Computed values

Compound  Symmetry  System  Theory  Remark  Result
HfTiVN4  Cmc2_1, no. 36  -  PBEsol  -  DOS within ~0.4 eV of E_F 0.311 states/eV per atom
Zr2Ti3Ge4  P21/c  +2.4% biaxial strain in the (001) plane  r2SCAN  -  DOS within ~0.4 eV of E_F 0.592 states/eV per atom; strain energy 17.27 meV atom⁻¹; average in-plane normal stress (+ tensile, − compressive) 6.611 GPa
PdNi6Cu3Sn2  P-3m1, no. 164  -  SOGGA  -  DOS within ~0.4 eV of E_F 0.750 states/eV per atom
In5AlP2As4  P4mm, no. 99  -  HSE06  -  DOS within ~0.4 eV of E_F 0.353 states/eV per atom
Ca7In3O2  Cmmm, no. 65  pressure: 1.5 GPa  r2SCAN  -  DOS within ~0.4 eV of E_F 0.296 states/eV per atom
Y5Ga3  P6_3/mcm, no. 193  -  PBEsol  -  DOS within ~0.4 eV of E_F 1.196 states/eV per atom
HfPt6Al  Amm2  -  PBEsol  -  DOS within ~0.4 eV of E_F 0.455 states/eV per atom
V3WTi2C6  P-3m1, no. 164  at the lattice parameters of Ta3WTi2C6  r2SCAN  -  DOS within ~0.4 eV of E_F 0.507 states/eV per atom
TiReS4  P-3m1, no. 164  pressure: 1 GPa  rev-vdW-DF2  -  DOS within ~0.4 eV of E_F 0.630 states/eV per atom; largest local spin magnetic moment μ_spin 0.001 μB
Ti2PtAl3  P6_3/mmc, no. 194  -  optB86b-vdW+SOC  -  DOS within ~0.4 eV of E_F 0.943 states/eV per atom; largest local spin magnetic moment μ_spin 0.293 μB; largest orbital moment magnitude on any atom 0.009 μB
SrIrIn  Pnma  -  OFR2  -  DOS within ~0.4 eV of E_F 0.463 states/eV per atom
Ir6CdAl5  Cmmm, no. 65  -  r2SCAN  -  DOS within ~0.4 eV of E_F 0.144 states/eV per atom
Sc6SiTe4S  C2/m, no. 12  -  LDA  -  DOS within ~0.4 eV of E_F 0.511 states/eV per atom
TiCrIrZn  F-43m, no. 216  moments aligned in the same direction  r2SCAN  -  DOS within ~0.4 eV of E_F 0.190 states/eV per atom; spin polarisation near the Fermi level 27.53 %; largest local spin magnetic moment μ_spin 2.990 μB
RbRaF6  P-3, no. 147  -  HISS  doubtful: the cells may differ in a second way, such as a distortion that only some of them made, so their differences needn't come from the stated change  DOS within ~0.4 eV of E_F 0.526 states/eV per atom
W3PtS6Se2  P3m1, no. 156  -  revTPSS  -  DOS within ~0.4 eV of E_F 0.361 states/eV per atom
Ru6In5P  Immm, no. 71  at the lattice parameters of Ru6Al5P  PBEsol  -  DOS within ~0.4 eV of E_F 0.602 states/eV per atom
TiNbPt10  C2/m  -  r2SCAN  -  DOS within ~0.4 eV of E_F 0.772 states/eV per atom
V7Rh6  R-3m, no. 166  -  r2SCAN  doubtful  DOS within ~0.4 eV of E_F 0.937 states/eV per atom; spin polarisation near the Fermi level 9.58 %; largest local spin magnetic moment μ_spin 1.697 μB
MnIrPt6  I4/mmm  -1.2% biaxial strain in the (001) plane  r2SCAN  -  DOS within ~0.4 eV of E_F 0.970 states/eV per atom; largest local spin magnetic moment μ_spin 4.259 μB; strain energy 4.829 meV atom⁻¹; average in-plane normal stress (+ tensile, − compressive) -4.339 GPa
Ca4Ni4Si3Ge  R3, no. 146  -  OFR2  -  DOS within ~0.4 eV of E_F 0.382 states/eV per atom
Ba3RuS6  R-3c, no. 167  -  r2SCAN  -  DOS within ~0.4 eV of E_F 0.853 states/eV per atom
Nb2Ni2GeSi  Pmc2_1, no. 26  -  PBEsol  -  DOS within ~0.4 eV of E_F 0.617 states/eV per atom
TaTiIr10  Pmmm, no. 47  -1% (001) biaxial strain  MS-B86bl  -  DOS within ~0.4 eV of E_F 0.737 states/eV per atom
Mo2Re2S5TeSe2  Pm, no. 6  +1% uniaxial deformation along [100]  r2SCAN  -  DOS within ~0.4 eV of E_F 0.414 states/eV per atom
Ta6VFe  Pmmm, no. 47  -  optPBE-vdW  -  DOS within ~0.4 eV of E_F 1.035 states/eV per atom; spin polarisation near the Fermi level 0.47 %; largest local spin magnetic moment μ_spin 0.384 μB
ZrPt3Se6Te2  P3m1  -  r²SCAN+rVV10  -  DOS within ~0.4 eV of E_F 0.275 states/eV per atom
NbTa3C2  C2/m, no. 12  +3% (001) biaxial strain  r2SCAN  -  DOS within ~0.4 eV of E_F 0.268 states/eV per atom; strain energy 36.85 meV atom⁻¹; average in-plane normal stress (+ tensile, − compressive) 13.82 GPa
TiV2NbO8  P2/m, no. 10  -  r2SCAN  -  DOS within ~0.4 eV of E_F 0.357 states/eV per atom; spin polarisation near the Fermi level 97.87 %; largest local spin magnetic moment μ_spin 1.413 μB
Mg4Ta2Pd3Ir3  P4/mmm  -  vdW-DF-C09  -  DOS within ~0.4 eV of E_F 0.537 states/eV per atom
VO2  Pbcn, no. 60  -  vdW-DF  -  DOS within ~0.4 eV of E_F 0.485 states/eV per atom; spin polarisation near the Fermi level 98.81 %; largest local spin magnetic moment μ_spin 1.113 μB
Ti8Co7Ir  I4/mmm, no. 139  pressure: 8 GPa  HSE06  -  DOS within ~0.4 eV of E_F 0.396 states/eV per atom; spin polarisation near the Fermi level 60.23 %; largest local spin magnetic moment μ_spin 1.729 μB